Calculated properties

tetragonal B5CK in P4mm / HSE06 / calculated band gap 1.63 eV